An added P atom (bonded to 2 O at 1.61 to 1.62 Å and 1 Si at 2.34 Å; 1.5 Å into the amorphous SiO2 from the interface) at a Si dangling bond (backed by two O and one Si) with P in place of the Si (charge 0; 1.5 Å into the amorphous SiO2 from the interface) in a stack of SiO₂ on Si₀.₇₅Ge₀.₂₅(110) pseudomorphic to Si was studied in PBEsol ΔSCF on HSE06 geometries (remark: atoms' shifts narrowly missed their lab check; one small model of the interface), where its P 2p3/2 line position on the binding-energy scale (Si₀.₇₅Ge₀.₂₅ VBM at zero, calibrated to one measured line) equals 131.39 eV.